First-principles data

Within DFT-PBE, TaTiC2 in R-3m is found to have a volume of 10.7 Å³ per atom.

Within HSEsol, BiSbTe3 in P2/m (uniaxial strain ε = +2% along [010]) is found to have a computed smallest direct gap of 0.352 eV.